Computed values

Formula	Symmetry	Method	Remark	Result
triclinic C$_{13}$H$_{14}$N$_4$O$_3$S	P-1, no. 2	r2SCAN+rVV10	-	mean Bader atomic volume of carbon 9.2 Å3; mean Bader atomic volume of hydrogen 5.6 Å3; mean Bader atomic volume of oxygen 19.2 Å3; mean Bader atomic volume of nitrogen 15.3 Å3; mean Bader atomic volume of sulfur 5.7 Å3
PaCoAl	P-62m	r²SCAN	-	N(E$_F$) with SOC 0.60 per eV per atom
tetragonal Rh$_2$PdIn$_4$	I4/mmm, no. 139	r²SCAN	-	rhodium 4d density of states at the Fermi energy per eV per rhodium atom 0.56; palladium 4d density of states at the Fermi energy per eV per palladium atom 0.19; indium 5s density of states at the Fermi energy per eV per indium atom 0.040; indium 5p density of states at the Fermi energy per eV per indium atom 0.29
monoclinic Tl$_2$Te$_3$	Cc, no. 9	r2SCAN+rVV10	-	46 component of the elastic stiffness tensor in Voigt notation 0.0 GPa
LaUMoO6	P-31c	r2SCAN+U	-	valence-band separation E$_{v1}$ − E$_{v2}$ within the VBM spin channel 0.00 eV
orthorhombic La$_3$AlGe$_3$	Imm2, no. 44	r²SCAN	-	principal EFG component V$_{zz}$ at the Al site -0.79 ×10²¹ V/m²; quadrupole asymmetry parameter for aluminum 0.31; magnitude of the Al quadrupole coupling constant 2.81 MHz; highest ν$_{NQR}$(Al) 0.829 MHz
PuCoBC	P4/nmm	r²SCAN	-	calculated E$_{gap}$ 0.00 eV
K2CeBr2Cl4	C2/m	r2SCAN+rVV10	-	ΔE$_f$ -2.18 eV per atom
orthorhombic Bi$_3$TiO$_7$	C222$_1$, no. 20	r²SCAN	-	μ_0M_s 0.028 T; spin polarization at E$_F$ 0.0 %
orthorhombic Ba$_2$MnS$_3$	Cmcm, no. 63	r2SCAN+rVV10	-	valence-band separation E$_{v1}$ − E$_{v2}$ within the VBM spin channel 0.00 eV
C5H6Br2N2	Cmce	r2SCAN+rVV10 shifted to the HSE06 gap	-	RI (long-wavelength limit) 1.82; high-frequency dielectric constant 3.32; refractive index at a wavelength of 589 nm 1.88; Δn (long-wavelength limit) 0.434; birefringence at a wavelength of 589 nm 0.501; Abbe number 18
triclinic BiCuW$_2$O$_8$	P-1, no. 2	r²SCAN	-	pressure derivative of the band gap -36.7 meV/GPa; calculated hydrostatic deformation potential of the gap (dE_g/dlnV) 2.93 eV; calculated slope of the minimum direct gap vs. ln(V/V$_0$) 1.95 eV; inverse volume compressibility 79.8 GPa
orthorhombic LaP$_6$N$_{12}$H$_4$	Aem2, no. 39	r²SCAN	-	ΔE$_f$ -0.63 eV per atom
monoclinic C$_{14}$H$_{18}$	P2$_1$/c, no. 14	HSE	-	calculated E$_{gap}$ 5.38 eV
tetragonal CaLa$_2$In	P4/mmm, no. 123	r²SCAN	-	reflection dip wavelength λ$_{dip}$ 610 nm; reflectance R(λ$_{dip}$) 55 %
tetragonal BaMg$_2$ZnGa	I4mm, no. 107	r²SCAN	-	ħω_p 4.24 eV; r.m.s. Fermi speed 5.65 ×10⁵ m/s; λ × ρ$_0$ 17.5 ×10⁻¹⁶ Ω m²; minimum plasma frequency 3.75 eV; maximum plasma frequency 5.08 eV; resistivity–mean free path product along the best axis 15.1 ×10⁻¹⁶ Ω m²
orthorhombic V$_2$WPd	Cmmm, no. 65	r²SCAN	-	unscreened intraband plasma energy 4.27 eV; minimum unscreened plasma energy over polarizations 3.16 eV; energy of the lowest-lying plasmon 10.96 eV; quasi-static Q$_{LSPR}$ (−ε$_1$/ε$_2$) at 633 nm 0.01; total solar absorptance of an opaque surface 37 %; luminous transmittance of a 10 nm thick film 15 %
tetragonal Sc$_4$RuIr	P4/mmm, no. 123	r²SCAN	metallic, and in good metals electrons carry most of the heat	ratio of bulk to shear moduli (K/G) 2.09; longitudinal speed of sound 4.47 km/s; shear sound velocity 2.41 km/s; average elastic wave velocity v$_m$ 2.69 km/s; Debye temperature θ$_D$ 294 K; minimum lattice thermal conductivity κ$_{min}$ 0.70 W/(m·K)
Zr5Sb	Cmmm	r²SCAN	-	11 component of the elastic stiffness tensor in Voigt notation 124 GPa; 12 component of the elastic stiffness tensor in Voigt notation 70.0 GPa; 13 component of the elastic stiffness tensor in Voigt notation 110 GPa; 22 component of the elastic stiffness tensor in Voigt notation 148 GPa; 23 component of the elastic stiffness tensor in Voigt notation 71.8 GPa; 33 component of the elastic stiffness tensor in Voigt notation 125 GPa
rhombohedral Ca$_2$SnS	R-3m, no. 166	r2SCAN+rVV10	-	unscreened intraband plasma energy 4.26 eV; minimum unscreened plasma energy over polarizations 0.30 eV; energy of the lowest-lying plasmon 1.26 eV; onset of interband transitions 1.18 eV; width of the transparent region above the plasmon frequency 0.00 eV; quasi-static Q$_{LSPR}$ (−ε$_1$/ε$_2$) at 633 nm 0.05
orthorhombic YAu$_3$	Pmmn, no. 59	r²SCAN	-	V/N 19.8 Å³ per atom
monoclinic Ca$_2$InBiSb	P2$_1$/m, no. 11	HSE	-	calculated fundamental gap including spin–orbit effects 0.00 eV
tetragonal MnCoSn$_4$	I4/m, no. 87	r²SCAN	-	local magnetic moment on Co 1.06 μ_B
triclinic BaBi$_7$Ti$_6$O$_{24}$	P1, no. 1	r²SCAN	-	5p-projected electron count per Ba site in the occupied bands 5.9; centroid of the occupied Ba 5p PDOS (E$_{VBM}$ = 0) -10.17 eV; 6s-projected electron count per Bi site in the occupied bands 1.7; centroid of the occupied Bi 6s PDOS (E$_{VBM}$ = 0) -8.29 eV; 6p-projected electron count per Bi site in the occupied bands 1.3; centroid of the occupied Bi 6p PDOS (E$_{VBM}$ = 0) -3.80 eV
Y2Mn2Si2C	C2/m	r²SCAN	-	elastic shear modulus 67.8 GPa; elastic modulus 166 GPa; Poisson's ratio (μ) 0.22; theoretical density 5.13 g cm⁻³; inverse volume compressibility 99.7 GPa; universal anisotropy index A^U 0.87
Pd3BBi	Pm-3m	r²SCAN	-	ħω_p 5.02 eV; r.m.s. Fermi speed 5.78 ×10⁵ m/s; λ × ρ$_0$ 12.2 ×10⁻¹⁶ Ω m²
monoclinic Cs$_2$TcI$_4$Br$_2$	C2/m, no. 12	r2SCAN+rVV10 shifted to the HSE06 gap	-	calculated excess of the optical onset over the energy gap 0.23 eV; lowest photon energy with direct absorption coefficient α$_{dir}$ ≥ 10 μm⁻¹ 2.20 eV; 589 nm absorption coefficient due to k-conserving transitions 1.6 per μm; ideal solar cell efficiency for a 0.5 μm thick absorber with direct absorption only 19.2 %
MgCu4Sb2	P42/mnm	r²SCAN	-	mean Bader atomic volume of magnesium 6.7 Å3; mean Bader atomic volume of copper 14.3 Å3; mean Bader atomic volume of antimony 29.4 Å3
hexagonal Ti$_6$CuSb$_2$	P-62m, no. 189	r²SCAN	-	bulk elastic modulus 122 GPa
MgZn2-type KNa$_2$	-	r²SCAN	-	3p-projected electron count per K site in the occupied bands 6.0; K 3p-band center vs. E$_F$ (occupied states) -16.03 eV
trigonal AcAlNpO$_6$	P312, no. 149	r²SCAN	-	hole effective mass along the c axis 8.0 m_e
orthorhombic GdPd$_2$Ge	Pnma, no. 62	r²SCAN	-	V/N 18.5 Å³ per atom